DFT results

With DFT-PBEsol, we obtain for a V<sub>Si</sub> (q = 0) center (site 2 of 11) in Ge<sub>3</sub>Si<sub>11</sub> (space group Cm) (28 atoms per supercell) an average outward displacement of the defect's nearest neighbors of -0.290 angstrom and a largest displacement of a host atom of 0.401 angstrom.